First-principles data

optB88-vdW gives a Na atom occupying a Cu lattice site (site 2 of 2) in kesterite copper zinc tin selenide (I4̄) (1 in every 10 substituted) a substitution energy of -1.20 eV. PBEsol gives a P atom occupying a S lattice site in tetragonal zirconium monosulfide (P4/nmm) (1 in every 16 substituted) a substitution energy of 0.47 eV. HSE06 gives a Fe atom occupying a Pt lattice site in tetragonal PtNi₃CuAl₃ (P4mm) (1 in every 4 substituted) a substitution energy of 1.65 eV. r2SCAN gives an As atom occupying a Ni lattice site in cubic Ti₂Ni (Fd3̄m) (1 in every 8 substituted) a substitution energy of -1.21 eV. r²SCAN+rVV10 gives a Re atom occupying a Mg lattice site in chalcopyrite magnesium silicon arsenide (I4̄2d) (1 in every 16 substituted) (remark: doubtful: it includes the strain energy of another functional's geometry) a substitution energy of 4.46 eV. PET-OMat-S (machine-learned potential) gives Sb substituting for Si in EuPt2Si2 (C2/m) (1 in 12) a substitution energy of 0.79 eV. PET-OMat-S (machine-learned potential) gives In substituting for Sn in La3SnO3 (C2/m) (1 in 4) a substitution energy of 0.71 eV. r2SCAN gives an In atom occupying a Ge lattice site in trigonal tantalum digermanide (P3₂12) (1 in every 18 substituted) a substitution energy of 0.72 eV. HSE06 predicts that Fe substituting for Al in Cu2Sb-type MnAlGe (P4/nmm) (1 in 8) (remark: doubtful: it includes the strain energy of another functional's geometry) has a substitution energy of 0.60 eV. SCAN predicts that Pb substituting for Li in Cs2LiTlCl6 (Fm-3m) (1 in 4) (remark: doubtful: it includes the strain energy of another functional's geometry) has a substitution energy of 2.03 eV. r2SCAN predicts that a Mo atom occupying a Pt lattice site in L12 Pt₃Ag (1 in every 24 substituted) (remark: doubtful) has a substitution energy of -0.25 eV. SevenNet-0 (machine-learned potential) predicts that Ru substituting for Co (site 2 of 2) in Hf3Zr3Co4Si6 (Amm2) (1 in 12) has a substitution energy of -0.06 eV.